First-principles data

r2SCAN run on cubic Ru3CoSi8 [Pm-3m] (remark: doubtful: it includes the strain energy of another functional's geometry) finished: energy of mixing from CoSi2 and RuSi2 in the Fm-3m structure = -18.38 meV/atom